Calculated properties

HfSnS4 [P21/m], sheet, 1 layer by HSE12 => calculated lowest direct bandgap 2.822 eV
La₈PdSn₂, (001)-oriented film, thickness: approx. 13 Å, indexing: ordered cell, substitution: Lu for outermost La by vdW-DF-cx => D(E) averaged from about 0.2 eV below to about 0.2 eV above EF 1.020 states/eV per atom
Mg₃Hf₂ [R-3m, rhombohedral], (11-20) facet, 11.1 Å thin film by PET-MAD-S 1.6 (machine-learned potential) => surface energy per unit area 1.36 J/m2
ordered In₀.₅Ga₀.₅NbO₄ [P2, monoclinic] by r²SCAN => Debye temperature (elastic) 506.4 K
ordered Na₀.₇₅Li₀.₂₅CaTlSn [P-43m, cubic] by GGA-PBEsol (remark: doubtful: the k-mesh, or the interpolation on it, may be too coarse) => ΔE_mix vs. F-43m NaCaTlSn and F-43m LiCaTlSn -1.806 meV atom⁻¹
Al4NP3 [R3m], (11-20) surface, 3.7 Å film by LDA => E_vac − E_VBM 6.09 eV
Pd6Ag2B [Fm-3m], neutral Ag vacancy, 36-atom cell by LAK (remark: doubtful) => D(E) averaged from about 0.4 eV below to about 0.4 eV above EF 0.480 states/eV per atom
Ta₁₆V₂N₉ [C2/m, monoclinic], middle pair by GGA-PBEsol => D(E) averaged from about 0.4 eV below to about 0.4 eV above EF 0.421 states/eV per atom, energy of the pair relative to the two isolated defects -0.006 eV
Cu₂SnCl₆ [R3, rhombohedral], Cd incorporated on the Cu sublattice (site 2 of 2), sublattice concentration 1/8 by HSE06+D3(BJ) => calculated widest gap in the density of states around EF 1.735 eV, net μ_spin per cell 1 μB, largest local magnetic moment (spin contribution) 0.304 μB
Sn2MnTe4 [C2/m], (100) surface, 13.5 Å film by r²SCAN => work function φ 4.64 eV
Ta₂PtAl₃ [R-3m, rhombohedral], neutral Ta monovacancy, 24-atom supercell by HSE => D(E) averaged from about 0.4 eV below to about 0.4 eV above EF 0.344 states/eV per atom
MgYCu4 [F-43m] by HSE (remark: doubtful: it includes the strain energy of another functional's geometry) => formation energy from the elements -0.23 eV per atom
IrCo₃ [P-6m2, hexagonal], (11-20) facet, 6.4 Å thin film by HSE => D(E) averaged from about 0.2 eV below to about 0.2 eV above EF 0.224 states/eV per atom, spin polarisation in the vicinity of the Fermi level 12.02 %, largest local magnetic moment (spin contribution) 2.279 μB
AuAl [Pnma] by HSE => D(E) averaged from about 0.2 eV below to about 0.2 eV above EF 0.197 states/eV per atom
MgCd₂Cl₆ [C2/m, monoclinic], nanosheet, 1 monolayer by HSEsol => calculated lowest direct bandgap 5.516 eV
Mg₂Pb₃S₃Se₂ [R3m, rhombohedral] by rVV10 => average electron effective mass 0.29 m_e
β-Co₂As₂O₇, (1 1 0) facet, 5.0 Å thin film by r²SCAN => CBM depth below vacuum 4.97 eV
TiNiSnS₃ [P2₁/m, monoclinic], nanosheet, 3-layer-thick film by HSE => calculated E_gap 0.00 eV
TbB6 [Pm-3m] by PBEsol+SOC => net magnetization 0.80 μ_B/atom
FeCoAl₂ [P4/mmm, tetragonal], neutral Fe monovacancy, (001) biaxial strain ε = +2.25%, 32-atom cell, relative to the pure elements by GGA-PBEsol => energy of formation 1.20 eV
AgSn4Sb5 [I4/mmm] by LDA (remark: doubtful: it includes the strain energy of another functional's geometry) => formation energy from the elements 0.07 eV per atom
HfZrNbS6 [P312], sheet, 2 layers by vdW-DF-cx => D(E) averaged from about 0.2 eV below to about 0.2 eV above EF 0.501 states/eV per atom
HfFePdAl [I-4m2], neutral Al-on-Pd antisite, 32-atom cell by PBEsol+DMFT => largest local d moment surviving at long times in the paramagnet 0.853 μB, largest equal-time local magnetic moment of any d shell 1.850 μB
Be₂CuGaSe₄ [I-42m, tetragonal] by LDA => harmonic mean of the directional hole effective masses 0.328 m_e
SrAsP2 [Cm] by MACE-MPA-0 (machine-learned potential) => transverse wave speed cT in a polycrystalline solid 2.477 km s⁻¹, Debye temperature (elastic) 286.8 K
ordered GeS₀.₂₅Se₀.₅Te₀.₂₅ [Pm, monoclinic] by evGW0@r2SCAN => calculated lowest direct bandgap 1.248 eV
LiInSi₂O₆ clinopyroxene, (0 0 1) facet, 7.6 Å thin film by GGA-PBEsol => E_vac − E_VBM 6.10 eV
ordered Ga₀.₈Al₀.₂P₀.₆As₀.₄ [F222, orthorhombic] by HSE => ρ_calc 4.279 g/cm^3, mean nearest-neighbour distance 2.394 angstrom, mean Ga–neighbor distance (4 nearest neighbors) 2.392 angstrom
Sc₆Ru₅ [Immm, orthorhombic] by r²SCAN => formation energy from the elements -0.52 eV per atom
Ti₂IrO₅ [C2/m, monoclinic], (1 0 0) facet, 9.6 Å thin film by GGA-PBEsol => calculated E_gap 0.00 eV
Ba₂PtNi [R3m, rhombohedral] by MACE-MPA-0 (machine-learned potential) => lowest optical-branch frequency at the BZ center (negative for an imaginary mode) 47.79 1/cm
In₃Ga₂AlGeSb₅ [Fmm2, orthorhombic], two widely spaced dopants by optB86b-vdW (remark: doubtful: it includes the strain energy of another functional's geometry) => energy of the pair relative to the two isolated defects -0.055 eV